Formula & Space group & Theory & Calculated band gap E$_g$ [eV] \\
\hline
copper cadmium tin oxide CuCdSnO$_3$ & P4mm & LDA & 0.0 \\